{"formula": "amorphous HfO2 with 6.7 OH per nm²", "case": "reaction [C6H6N]* + Hf(OiPr)4 → OiPr* + [C6H6N]Hf(OiPr)3 (Hf(OiPr)4 = tetraisopropoxohafnium) at a full inhibitor layer of aniline (bound by aniline + OH* → C6H6N* + H2O; 4.2 per nm²), less one molecule per cell,, 1.19 nm² cell, gas at 10 Pa", "xc": "transition-state theory on HSE06-D3(BJ)//r²SCAN+rVV10", "remark": "not checked against measurements; from a constrained structure, not a true saddle; in the adsorbed product the ligand only bridges to the surface; one patch of a glass that a learned potential made; with estimated vibrations", "log10 of the reverse rate constant in s⁻¹ (250 °C)": 10.2}
{"formula": "bare TiN(100) surface", "case": "reaction [C6H6N]* + SiH3(NSi2H6) → NSi2H6* + [C6H6N]SiH3 at a full inhibitor layer of aniline (bound by aniline → C6H6N* + ½ H2; 4.5 per nm²), cell footprint 1.78 nm², gas pressure set to 10 Pa", "xc": "transition-state theory on rev-vdW-DF2//r²SCAN+rVV10", "remark": "not checked against measurements; a higher saddle may lie on the way; from a constrained structure, not a true saddle; its electronic state is in doubt; other bonds change too; the top may be a constrained point on the way into the layer; with estimated vibrations", "log10 of the rate constant of the reaction from the adsorbed state in s⁻¹ (250 °C)": -19.6}
{"formula": "H/Ru(0001) (θ = 1 ML, fcc hollows)", "case": "reaction Hf(NEtMe)4 → C12H31HfN4* + H* (by C-H scission; Hf(NEtMe)4 = tetrakis(ethylmethylamido)hafnium), cell footprint 1.01 nm², gas pressure set to 10 Pa", "xc": "transition-state theory on optB88-vdW//r²SCAN+rVV10", "remark": "r2SCAN+rVV10 missed its lab check on sticking probabilities; another reaction may be faster; crowded by its periodic images", "Arrhenius activation energy of the reaction from the adsorbed state (250 °C) [eV]": 1.12, "log10 of the rate constant of the reaction from the adsorbed state in s⁻¹ (250 °C)": 1.6, "log10 of the reverse rate constant in s⁻¹ (250 °C)": 7.2, "log10 of the reaction probability per collision (250 °C)": -4.9}
{"formula": "amorphous SiO2 with 4.1×10¹⁴ OH/cm²", "case": "reaction O-[C3H9Si]* + SiH2I2 → O-SiH2I* + [C3H9Si]I at a full inhibitor layer of (dimethylamino)trimethylsilane (bound by SiMe3(NMe2) + H* → SiC3H9* + C2H7N; 2.8 per nm²), cell footprint 1.45 nm², gas pressure set to 10 Pa", "xc": "transition-state theory on HSE06-D3(BJ)//r²SCAN+rVV10", "remark": "not checked against measurements; one patch of a glass that a learned potential made; the slab has a lower form; with estimated vibrations", "log10 of the net rate per site in s⁻¹, ignoring competing reactions (250 °C)": -18.6, "log10 of the net rate per site in s⁻¹, ignoring competing reactions (400 °C)": -14.7, "log10 of the net rate per site in s⁻¹, ignoring competing reactions (550 °C)": -12.2}
{"formula": "Si(100) (2×1) reconstructed surface with every dimer atom capped by one Cl", "case": "reaction Cl* + Si3H8 → H* + SiH(SiH3)2Cl, slab cell with a surface area of 1.18 nm²", "xc": "r²SCAN+rVV10", "length of the new H-Si bond in the product [Å]": 1.49}
{"formula": "amorphous Al2O3 with 7.2×10¹⁴ OH/cm²", "case": "reaction O-H* + Ru(dmpd)2 → O-Ru(dmpd)* + Hdmpd (Ru(dmpd)2 = bis(2,4-dimethylpentadienyl)ruthenium), cell footprint 2.22 nm², gas pressure set to 10 Pa", "xc": "transition-state theory on ωB97M-V//r²SCAN+rVV10", "remark": "r2SCAN+rVV10 missed its lab check on sticking probabilities; a lower path may exist; one patch of a glass that a learned potential made; the saddle may be that of another motion; the slab has a lower form", "Arrhenius activation energy of the reaction from the adsorbed state (250 °C) [eV]": 1.32, "log10 of the rate constant of the reaction from the adsorbed state in s⁻¹ (250 °C)": -0.8, "log10 of the reverse rate constant in s⁻¹ (250 °C)": 8.3, "log10 of the reaction probability per collision (250 °C)": -7.9}
{"formula": "bare Cu(111)", "case": "reaction [C8H20NSi]* + HfCl4 → Cl* + [C8H20NSi]HfCl3* at a full inhibitor layer of butyl(dimethylamino)dimethylsilane (bound by SiMe2(nBu)(NMe2) → SiC8H20N* + ½ H2; 1.3 per nm²), 1.48 nm² cell, gas at 10 Pa", "xc": "transition-state theory on rev-vdW-DF2//r²SCAN+rVV10", "remark": "not checked against measurements; with estimated vibrations", "log10 of the rate constant of the reaction from the adsorbed state in s⁻¹ (250 °C)": 1.8}
{"formula": "β-Si3N4(0001) with 6.0 OH and 6.0 NH per nm², carrying the product of O-H* + Ru(EtCp)(dmpd) → O-Ru(EtCp)* + Hdmpd", "case": "reaction Ru(EtCp)* + H2 → RuH* + EtCpH, cell footprint 1.50 nm², gas pressure set to 10 Pa", "xc": "transition-state theory on ωB97M-V//r²SCAN+rVV10", "remark": "not checked against measurements; a lower path may exist; includes a rearrangement of the surface; the reference surface relaxed to a lower form; the slab has a lower form; with estimated vibrations", "log10 of the rate constant of the reaction from the adsorbed state in s⁻¹ (250 °C)": -2.1}
{"formula": "W native oxide, modeled as a-WO3 with 4.1 OH/nm²", "case": "reaction O-H* + MoCl5 → O-MoCl4* + HCl at a full inhibitor layer of 3-hexyne (bound by hexyne + H* → C6H11*; 2.7 per nm²), less one molecule per cell,, cell footprint 1.46 nm², gas pressure set to 10 Pa", "xc": "transition-state theory on rev-vdW-DF2//r²SCAN+rVV10", "remark": "not checked against measurements; from a constrained structure, not a true saddle; one patch of a glass that a learned potential made; the products lie above the transition state; with estimated vibrations", "log10 of the net rate per site in s⁻¹, ignoring competing reactions (250 °C)": -3.1, "log10 of the net rate per site in s⁻¹, ignoring competing reactions (400 °C)": -2.4, "log10 of the net rate per site in s⁻¹, ignoring competing reactions (550 °C)": -2.0}
{"formula": "(0001)-oriented 4H-SiC whose topmost Si atoms each carry one OH", "case": "reaction Mo(PhEt)2 → Mo(PhEt)* + PhEt (Mo(PhEt)2 = bis(ethylbenzene)molybdenum), slab cell with a surface area of 0.98 nm²", "xc": "r²SCAN+rVV10", "remark": "on the hexagonally stacked one of this polytype's two terraces", "length of the new Mo-O bond in the product [Å]": 2.26}
{"formula": "bare Mo(110)", "case": "reaction [C4H7O]* + MoF6 → F* + [C4H7O]MoF5* at a full inhibitor layer of butanal (bound by butanal → C4H7O* + ½ H2; 5.9 per nm²), 1.54 nm² cell", "xc": "r²SCAN+rVV10", "remark": "not checked against measurements; other bonds change too; the top may be a constrained point on the way into the layer", "transition-state energy (relative to the separated reactants) [eV]": -0.35}
{"formula": "W (110), bare", "case": "tetrakis(dimethylamido)molybdenum adsorbed on a full inhibitor layer of aniline (bound by aniline → C6H6N* + ½ H2; 2.7 per nm²), slab cell with a surface area of 1.48 nm²", "xc": "transition-state theory on r²SCAN+rVV10", "remark": "not checked against measurements; with estimated vibrations", "Arrhenius activation energy of molecular desorption (250 °C) [eV]": 0.70, "log10 of the prefactor of molecular desorption in s⁻¹ (250 °C)": 18.6, "log10 of the rate constant of molecular desorption in s⁻¹ (150 °C)": 10.3, "log10 of the rate constant of molecular desorption in s⁻¹ (250 °C)": 11.9, "log10 of the rate constant of molecular desorption in s⁻¹ (350 °C)": 13.0}
{"formula": "Co native oxide surface model: wurtzite CoO(0001), 5.7 OH/nm², all bridging", "case": "reaction HfCl4 → HfCl3* + Cl* at a full inhibitor layer of 3-hexyne (bound by hexyne + H* → C6H11*; 2.8 per nm²), less one molecule per cell,, slab cell with a surface area of 1.40 nm²", "xc": "r²SCAN+rVV10", "reacting Hf-O distance at the transition state [Å]": 1.98, "reacting Cl-Co distance at the transition state [Å]": 2.32, "reacting Hf-Cl distance at the transition state [Å]": 3.36}
{"formula": "disordered RuO2 layer on Ru(0001), with 3.8 OH per nm² (a model of ruthenium's native oxide)", "case": "reaction O-H* + Hf(NEtMe)4 → O-Hf(NEtMe)3* + HNEtMe (Hf(NEtMe)4 = tetrakis(ethylmethylamido)hafnium), 1.57 nm² cell", "xc": "RPBE//r²SCAN+rVV10", "remark": "not checked against measurements; its electronic state is in doubt; one patch of a glass that a learned potential made", "reaction energy (from the separated reactants to the adsorbed products) [eV]": 0.22, "reaction energy (from the separated reactants to the separated products) [eV]": 0.13, "reaction energy (from the separated reactants to the separated products, with the surface annealed) [eV]": 0.25, "desorption energy of the gaseous product [eV]": -0.09}
{"formula": "Mo native oxide, modeled as a-MoO3 with 4.1 OH/nm²", "case": "reaction [C4H10O3P]* + Ru(tmm)(CO)3 → [C4H10O3P]Ru(tmm)(CO)2* + CO (Ru(tmm)(CO)3 = tricarbonyl(trimethylenemethane)ruthenium) at a full inhibitor layer of butylphosphonic acid (bound by BuPO3H2 + OH* → PC4H10O3* + H2O; 3.4 per nm²), less one molecule per cell,, cell footprint 1.46 nm², gas pressure set to 10 Pa", "xc": "transition-state theory on optB88-vdW//r²SCAN+rVV10", "remark": "not checked against measurements; a structure isn't fully relaxed; from a constrained structure, not a true saddle; its electronic state is in doubt; may be too low, as electrons probably enter the slab's coarsely sampled conduction band; one patch of a glass that a learned potential made; the reference layer relaxed to a lower form; with estimated vibrations", "Arrhenius activation energy of the reaction from the adsorbed state (250 °C) [eV]": 1.85, "log10 of the rate constant of the reaction from the adsorbed state in s⁻¹ (250 °C)": -4.6, "log10 of the reverse rate constant in s⁻¹ (250 °C)": 6.5, "log10 of the reaction probability per collision (250 °C)": -14.8}